First-principles data

CCSD(T)//ωB97X-D3(BJ) predicts that the gas-phase dissociative electron attachment e⁻ + ReF → Re + F⁻ (remark: not checked against measurements; includes a large, rough spin-orbit shift; a ground state's spin is unsure) has a thermochemical threshold energy at 0 K of 0.96 eV. B2GP-PLYP-D3(BJ)//ωB97X-D3(BJ) gives the gas-phase electron-impact dissociative ionization Ti(SH)3 + e⁻ → SH⁺ + Ti(SH)2 + 2e⁻ (remark: not checked against measurements) a thermochemical threshold energy at 0 K of 13.73 eV. PBE0-D3(BJ)//ωB97X-D3(BJ) predicts that the gas-phase ion-pair formation e⁻ + IrMeF3 → IrF3⁻ + CH3⁺ + e⁻ (remark: not checked against measurements; a ground state's spin is unsure) has a thermochemical threshold energy at 0 K of 9.36 eV. PBE0-D3(BJ)//ωB97X-D3(BJ) gives the gas-phase electron-impact dissociative ionization e + SiClI3 → SiClI2⁺ + I + 2e (remark: not checked against measurements) a thermochemical threshold energy at 0 K of 10.33 eV. ωB97M-V//ωB97X-D3(BJ) gives the HfHCl + Cl⁺ + 2e⁻ channel in the electron ionization of gas-phase HfHCl2 (remark: not checked against measurements; spin-contaminated) a thermochemical threshold energy at 0 K of 18.29 eV. r²SCAN-D4//ωB97X-D3(BJ) gives the gas-phase reaction e + SbBr → Br⁺ + Sb + 2e (remark: not checked against measurements) a thermochemical threshold energy at 0 K of 14.57 eV. r²SCAN-D4//ωB97X-D3(BJ) predicts that the gas-phase dissociative ionization e⁻ + Hf(NMe2)2(OiPr) → Hf(NMe2)2 + OiPr⁺ (rearranged) + 2 e⁻ (remark: not checked against measurements) has a thermochemical threshold energy at 0 K of 10.92 eV. PBE0-D3(BJ)//ωB97X-D3(BJ) predicts that the gas-phase dissociative ionization e⁻ + AlF2 → AlF⁺ + F + 2 e⁻ (remark: not checked against measurements) has a thermochemical threshold energy at 0 K of 14.09 eV. B2GP-PLYP-D3(BJ)//ωB97X-D3(BJ) predicts that the gas-phase ion-pair formation e⁻ + Zn(OEt)2 → Zn(OEt)⁻ + OEt⁺ (rearranged) + e⁻ (remark: not checked against measurements) has a thermochemical threshold energy at 0 K of 8.21 eV. CCSD(T)//ωB97X-D3(BJ) gives the gas-phase negative-ion formation process OsH + e⁻ → H⁻ + Os (remark: not checked against measurements) a thermochemical threshold energy at 0 K of 1.77 eV. r²SCAN-D4//ωB97X-D3(BJ) gives the gas-phase dissociative electron attachment e⁻ + nPrSH → CH3CH2CHSH⁻ + H (parent molecule: 1-propanethiol) (remark: not checked against measurements) a thermochemical threshold energy at 0 K of 3.26 eV. PBE0-D3(BJ)//ωB97X-D3(BJ) predicts that the WCl2(OH) + Cl⁺ + 2e⁻ channel in the electron ionization of gas-phase WCl3(OH) (remark: not checked against measurements) has a thermochemical threshold energy at 0 K of 16.74 eV.